Computed values

crystal, space group, case, method, remark, result
Ni3Pt4TiSi8, "Pm, monoclinic", "neutral Ni on the Pt site (site 2 of 4), cell size N_atoms = 32", AM05, -, density of states within about 0.4 eV of the Fermi level 0.434 states/eV per atom
Pt4Ti2ZrSi4, "Imm2, orthorhombic", -, PET-OMat-S (machine-learned potential), -, transverse speed of sound in a polycrystal 2.684 km/s; elastic Debye temperature 356.3 K
RbFeMo2O8, P-3, -, HSE06, not the ground state, magnetic moment 0.42 μB/atom
Pd4Te, "P-42_1c, tetragonal", "(001) surface, 14.4 Å thick film", PBEsol, -, density of states within about 0.2 eV of the Fermi level 0.611 states/eV per atom